Calculated properties

At the PBEsol level, Mo (space group Im-3m, cubic) (uniaxial tension along [111] superimposed on a constant hydrostatic tensile stress of 2 GPa, other stress components relaxed, stress and strain relative to the hydrostatic state) shows a true tensile stress at 15% strain of 25.2 GPa, a true tensile stress at 17.5% strain of 27.7 GPa and a true tensile stress at 20% strain of 29.8 GPa.
At the HSE06 on r2SCAN geometries level, an O atom (of a hydroxyl; neighbours In at 2.22 Å (which has 6 O), In at 2.24 Å (6 O), In at 2.65 Å (6 O); H at 0.974 Å; 0.97 Å from the defect) at interstitial H (charge -1; as a hydroxyl; nearest metals Zn at 2.6 Å, In at 2.7 Å, In at 2.8 Å, Zn at 2.9 Å and In at 3.1 Å) in a-In-Zn-O (cation ratio In:Zn = 2:1) (remark: such values missed their lab check; a learned potential made the glass; it may ionize in a larger cell; metals trap two of the electrons, and in HSE06 such forms are almost never as stable as charge +1) shows a nuclear quadrupole coupling constant C_Q of ¹⁷O of -5.72 MHz and an EFG asymmetry parameter η of 0.05.